DFT-PBEsol run on theta-Al₂O₃ (C2/m), +3% equibiaxial strain in (001) finished: longest O–neighbour distance in the first coordination sphere = 2.045 angstrom, strain component in the direction normal to (001) = -1.421 %
DFT-PBEsol run on ordered Hf₀.₂₅Zr₀.₂₅Ti₀.₅O₂ (C222), ε_[010] = -2%, uniaxial finished: longest O–neighbour distance in the first coordination sphere = 2.142 angstrom, ⟨ε⊥⟩ = 0.615 %
DFT-PBEsol run on ordered Mg₀.₅Zn₀.₅SnO₃ (Pm), ε_[010] = +1.5%, uniaxial finished: longest O–neighbour distance in the first coordination sphere = 2.294 angstrom, ⟨ε⊥⟩ = -0.607 %
DFT-PBE run on Cs₂PbO₃ (Cmc2₁), ε_[001] = +2%, uniaxial finished: longest O–neighbour distance in the first coordination sphere = 2.238 angstrom, ⟨ε⊥⟩ = -0.442 %